Calculated properties

Formula; Symmetry; Method; Result; observed
Sn4O2IBrF2; Pmna; MS2; V/N 21.3 A^3/atom; -
TiTa3; R3m; PBEsol; formation energy per atom 0.03 eV per atom; -
AlB2; P6/mmm; PBEsol; "crystallographic density D_x 3.18 g/cm³; energy above the convex hull of competing phases 2 meV/atom; density of states at the Fermi energy 0.12 per eV per atom"; density 3.17 g/cm³ (hexagonal, X-ray)
KVCl6; C2/c; HSE06; calculated band gap E_g 1.77 eV; -
MoRu3B4; P-6m2; time-dependent r²SCAN; energy of the dominant peak in the electron energy-loss spectrum from time-dependent DFT 27.2 eV; -
ScAlO3; Pbca; r2SCAN; "crystallographic density D_x 3.43 g/cm³; energy above the convex hull of competing phases 35 meV/atom; cohesion energy 6.78 eV per atom"; ScAlO3 (perovskite, Pnma): density 4.28 g/cm³
Na2TaN2; P-3m1; PBEsol; formation energy per atom -0.74 eV per atom; -
Al2O; Fm-3m; r2SCAN; V/N 15.2 A^3/atom; -
Ag5In2O6; P-31m; r2SCAN; formation energy per atom -0.80 eV per atom; -
TlF; Fm-3m; Meep, on r²SCAN with the gap of HSE06; "wire-grid polarizer extinction ratio at 193 nm 37.3 dB; wire-grid transmission for the passed polarisation at 193 nm 29 %"; -
HfTe3; P21/m; r²SCAN+rVV10; V/N 29.1 A^3/atom; -
ZrNb3Ge2; I4mm; PBEsol; V/N 17.5 A^3/atom; -
Sr2CdO3; P-3m1; r2SCAN; V/N 15.6 A^3/atom; -
NaGeS2; R-3m; r²SCAN+rVV10; formation energy per atom -0.68 eV per atom; -
Mg30CdZnO32; P4/mmm; r2SCAN; "shear modulus μ 127 GPa; elastic modulus 303 GPa"; -
Pd3CuZn5; P-31m; r²SCAN, from the optical spectrum; Drude plasma frequency 8.10 eV; -